Calculated properties

- IrMoO5 [No. 38], tantalum on the iridium site, 1/4 substitution: MS-PBEl (remark: doubtful: it includes the strain energy of another functional's geometry) energy of substitution -7.68 eV
- CaGeTe2 [No. 166], phosphorus on the tellurium site, 1/14 substitution: MACE-MPA-0 (machine-learned potential) energy of substitution 0.63 eV
- Sr2Ag3ZnAl4 [No. 21], magnesium on the silver site (4-fold site), 1/9 substitution: PBEsol energy of substitution 0.45 eV
- Cu3Sn [P63/mmc], Co substituting for Sn, 1 in 6: HSE06 (remark: doubtful) energy of substitution 0.57 eV
- AuAg12Sn3 [No. 38], gallium on the tin site (site 1 of 2), 1/6 substitution: r2SCAN energy of substitution 0.00 eV
- AgAlO2 [P63/mmc], Tl substituting for Al, 1 in 8: AM05 (remark: doubtful: it includes the strain energy of another functional's geometry) energy of substitution 7.87 eV
- InGaSe2 [P3m1], Br substituting for Se (site 4 of 4), 1 in 16: LDA (remark: doubtful: it includes the strain energy of another functional's geometry) energy of substitution 0.24 eV
- IrSnSe4 [No. 12], sulfur on the selenium site (next to 1 Ir and 2 Sn), 1/24 substitution: HSE06+D3(BJ) (remark: doubtful: it includes the strain energy of another functional's geometry) energy of substitution -0.22 eV
- V2Si2O7 [No. 12], indium on the silicon site, 1/6 substitution: PBEsol energy of substitution 3.84 eV
- TiO [P-62m], La substituting for Ti (6-fold site), 1 in 18: vdW-DF2 (remark: doubtful: it includes the strain energy of another functional's geometry) energy of substitution 1.79 eV
- CdHgZn2Se4 [P1], Cu substituting for Zn (site 2 of 2), 1 in 8: LDA energy of substitution 1.41 eV
- L12 TaCo3 [Pm-3m], Ca substituting for Ta, 1 in 8: SevenNet-l3i5 (machine-learned potential) energy of substitution 2.05 eV
- MgCu2 [No. 194], manganese on the magnesium site, 1/12 substitution: r2SCAN energy of substitution 0.38 eV
- ordered Sn0.375Si0.125Ge0.5 [No. 25], indium on the tin site (next to 2 Ge and 2 Sn), 1/12 substitution: r2SCAN energy of substitution -0.02 eV
- CdHg2Te3 [No. 25], selenium on the tellurium site (site 2 of 4), 1/12 substitution: PBEsol energy of substitution -0.07 eV
- Na2PtTe2 [No. 36], phosphorus on the tellurium site (5-fold site), 1/12 substitution: PBEsol energy of substitution 1.01 eV